stannite Cu₂CdGeTe₄, Mn_{Cd} center, 1-in-5 replacement by r2SCAN meta-GGA -> net magnetic moment of the simulation cell (spin only) 5 Bohr magnetons, maximum spin magnetic moment on a single atom 4.478 Bohr magnetons
La₄Ga₃Sn in Pmm2, Ge_{Ga} center (site 1 of 3), 1-in-12 replacement by DFT (PBEsol) -> substitution energy -0.7 eV
KScIn₂Br₆ in R3, Pb_{In} center (site 2 of 2), 1-in-6 replacement by r2SCAN meta-GGA -> net magnetic moment of the simulation cell (spin only) 1 Bohr magnetons, maximum spin magnetic moment on a single atom 0.603 Bohr magnetons
YSi₂ (yttrium disilicide), (110) slab, around 8 angstroms thick, outermost yttrium swapped out for lanthanum by HISS+SOC -> computed band-gap energy 0.0 eV
Y₅Bi₄Te in I4/m by PET-OMat-S (machine-learned potential) -> stiffness matrix element C44 17.50 GPa, ν_H 0.267, aggregate compressional wave velocity V_P 3.473 km/s, transverse sound velocity v_t of the polycrystalline aggregate 1.959 km/s, elastic Debye temperature θ_D 205.7 K
Pd₈Au₂Te in C2/m, (100) surface plane, thickness t = 6.9 Å by r²SCAN+SOC -> E_vac − E_F 5.0 eV
Mg5MnPt6 in Immm, (001) surface, 12.4 Å film by r2SCAN meta-GGA (remark: doubtful) -> mean density of states in a window of roughly ±0.2 eV centred on E_F 0.309 states/eV per atom, spin polarization P close to the Fermi level 7.11 %
Ga₃Al₄BN₈ in Cm, Bᵢ⁰ center, calculated in a cell of 48 atoms by HSE06 hybrid DFT -> computed largest energy gap near the Fermi level 1.620 eV, computed energy gap between occupied and unoccupied states 1.433 eV, net magnetic moment of the simulation cell (spin only) 1 Bohr magnetons, maximum spin magnetic moment on a single atom 0.195 Bohr magnetons
Sc₂InHf₂N₅ in C2/m, V_{N}⁰ center (next to 3 Hf and 3 In), calculated in a cell of 30 atoms by DFT (PBEsol) -> mean density of states in a window of roughly ±0.4 eV centred on E_F 0.194 states/eV per atom
YPt₅As in P4/mmm, V_{Y}⁰ center, relative to the pure elements, supercell of 28 atoms by r²SCAN+D3(BJ)+SOC (remark: doubtful: it includes the strain energy of another functional's geometry) -> defect formation enthalpy ΔH_f 5.9 eV
chalcopyrite magnesium silicon phosphide in I-42d, Rh_{Mg} center, 1-in-16 replacement by r²SCAN+D3(BJ) -> net magnetic moment of the simulation cell (spin only) 1 Bohr magnetons, maximum spin magnetic moment on a single atom 0.402 Bohr magnetons
MgIn₈Bi₆ in R-3, V_{In}⁰ center (11-fold site), calculated in a cell of 30 atoms by BEEF-vdW -> mean density of states in a window of roughly ±0.4 eV centred on E_F 0.406 states/eV per atom
InSbSe₃ in Cmc2₁, 2D sheet, 2-layer slab by PET-MAD-S 1.6+D3(BJ) (machine-learned potential) -> cleaving energy 0.3 J/m2
TaPt2 in I4/mmm, (001) surface, 12.6 Å film by HSE06 hybrid DFT (remark: doubtful: it includes the strain energy of another functional's geometry) -> surface energy σ 2.5 J/m2
Pb₈Mg₂Te₅SSe₄ in Amm2 by DFT (PBEsol) (remark: doubtful: the gap is so narrow that the bands may be inverted) -> harmonic average of the effective mass of holes over crystal directions 0.212 m_e
Mg₂SiO₄ (magnesium orthosilicate) in P-3m1, Mo_{Si} center, 1-in-6 replacement by r2SCAN meta-GGA -> lattice parameter along the a axis 5.944 Å, length of lattice vector c 4.861 Å, mean dopant-site bond length (CN = 4) 1.920 Å, relative variation of the volume per atom 1.923 %
Sb₂SeTe₂ in Pnma, Bi_{Se} center, 1-in-8 replacement by HSE06 hybrid DFT -> computed energy gap between occupied and unoccupied states 0.000 eV
paraelectric barium aluminate, Fe_{Al} center, dopant: Fe, 8.33% by PBEsol+DMFT -> largest lasting magnetic moment of any d shell in the paramagnetic regime 4.655 Bohr magnetons, maximum short-time (τ = 0) d-shell moment 4.686 Bohr magnetons
Ga₄AlN₂P₃ in Cm by mBEEF -> mean density of states in a window of roughly ±0.4 eV centred on E_F 0.044 states/eV per atom
PtPbAsO6 in P312, neutral Li interstitial, 27-atom cell by mTASK -> mean density of states in a window of roughly ±0.4 eV centred on E_F 0.232 states/eV per atom
CaIn₂Ir₄Sn₄ in I-42m, (001) surface plane, thickness t = 4.8 Å by r2SCAN meta-GGA -> surface energy σ 1.4 J/m2
Fe₁₁Si₅ in Pm-3m, In_{Fe} center (next to 3 Fe and 5 Si), dopant: In, 9.09% by HSE06 hybrid DFT -> mean density of states in a window of roughly ±0.4 eV centred on E_F 0.305 states/eV per atom, spin polarization P close to the Fermi level -28.43 %, net magnetic moment of the simulation cell (spin only) 25.08 Bohr magnetons, maximum spin magnetic moment on a single atom 3.077 Bohr magnetons
IrCu₇ in P4/mmm by r2SCAN meta-GGA -> lattice parameter along the a axis 3.640 Å, length of lattice vector c 7.190 Å
Rb₂PbZnF₆ in Fm-3m, Cl_{F} center, 1-in-24 replacement by r2SCAN meta-GGA -> substitution energy 2.2 eV